the aqueous cleavage of the Si-N bond of Si(OSiH3)(NH2)2-NHSiH3 (a cluster model of silicon oxynitride) by HF2⁻ with NH4⁺, 3 further explicit waters, etchant at 1 mol/L, its parts already together, associative path
functional: ωB97M-V/SMD//B3LYP-D4
remark: this method missed its lab check; probably overstates the barrier, as another protonated group would leave first; another path, with a much lower barrier, may be taken instead; ωB97M-V's Si-N barriers are far below those from measured etch rates
ΔG‡ component at 25 °C from the electronic energy in vacuum: 7.4 kJ mol⁻¹
solvation contribution to the Gibbs free energy of activation (implicit solvent, 25 °C): 54.1 kJ mol⁻¹
zero-point correction to the Gibbs free energy barrier at 25 °C: -8.4 kJ mol⁻¹
thermal enthalpy part of the Gibbs energy barrier at 25 °C: 0.0 kJ mol⁻¹
entropic contribution (−TΔS‡) to the Gibbs free energy of activation at 25 °C: -0.2 kJ mol⁻¹

hydrolytic cleavage of the tantalum–oxygen bond of the Ta₂O₅ model compound TaO(OH)₂-OTaO(OH)₂ by H2O in an aqueous medium, 1 additional explicit water molecule(s), neat water, hydrolysis pathway
functional: ωB97M-V/SMD//B3LYP-D4
remark: this method missed its lab check; rough, as its top isn't a saddle; the metal has fewer neighbors than in many solids, so may react far more easily than its film; the metal may hold too few waters; ωB97M-V's barriers on metals are below measured ones; forms with a further bridge, which can be much lower, were left out
ΔG‡ component at 25 °C from the electronic energy in vacuum: 66.9 kJ mol⁻¹
solvation contribution to the Gibbs free energy of activation (implicit solvent, 25 °C): -16.2 kJ mol⁻¹
zero-point correction to the Gibbs free energy barrier at 25 °C: 4.4 kJ mol⁻¹
thermal enthalpy part of the Gibbs energy barrier at 25 °C: -3.2 kJ mol⁻¹
entropic contribution (−TΔS‡) to the Gibbs free energy of activation at 25 °C: 6.3 kJ mol⁻¹

the aqueous cleavage of the B-O bond of BF2-OSi(OH)3 (a cluster model of borosilicate glass) by water (helped by H3PO4), 3 further explicit waters, etchant at 1 mol/L, associative path
functional: ωB97M-V/SMD//B3LYP-D4
remark: this method missed its lab check; a deeper minimum may come first, from which it would be higher
ΔG‡ component at 25 °C from the electronic energy in vacuum: 4.4 kJ mol⁻¹
solvation contribution to the Gibbs free energy of activation (implicit solvent, 25 °C): 46.8 kJ mol⁻¹
zero-point correction to the Gibbs free energy barrier at 25 °C: -3.6 kJ mol⁻¹
thermal enthalpy part of the Gibbs energy barrier at 25 °C: 1.5 kJ mol⁻¹
entropic contribution (−TΔS‡) to the Gibbs free energy of activation at 25 °C: -4.8 kJ mol⁻¹